* freestanding (001)-oriented monoclinic ZrO2 (P21/c) thin film with a thickness of 6 cation layers, 2×1 cell, bare, doped with 2 Ga for Zr and 1 O vacancy per 54 Å² cell, dopants in the outermost cation layer: PBEsol on r2SCAN+rVV10 geometries (remark: not checked against measurements) Ga solution energy with β-Ga2O3 as the Ga source and monoclinic ZrO2 as the sink 0.012 eV per Ga, vacuum-level offset of the doped film minus that of the undoped film (dopant-side face relative to the opposite face) -0.01 eV